{"formula": "LiPdSn2", "sg": "Fm-3m", "xc": "DFT-PBEsol", "stiffness matrix element C44 [GPa]": 16.55, "isotropic Poisson ratio (VRH)": 0.418, "longitudinal sound speed in the polycrystalline material [km s⁻¹]": 3.583, "polycrystalline transverse sound velocity [km s⁻¹]": 1.342, "elastic-constant Debye temperature T_D [K]": 171.1}
{"formula": "Al2As2In2PSb", "sg": "C2", "xc": "DFT-PBE", "conduction-band effective mass [m₀]": 0.05}
{"formula": "In4AlP5", "sg": "Imm2", "case": "at 2 GPa", "xc": "DFT-PBE", "conduction-band effective mass [m₀]": 0.09}
{"formula": "HgZnSTe", "sg": "R3m", "xc": "Stillinger-Weber (force field)", "isotropic shear modulus μ (Hill approximation) [GPa]": 20.41, "VRH Young's modulus [GPa]": 56.31, "stiffness matrix element C11 [GPa]": 113.0, "stiffness matrix element C12 [GPa]": 66.52, "stiffness matrix element C13 [GPa]": 60.55, "stiffness matrix element C33 [GPa]": 100.8}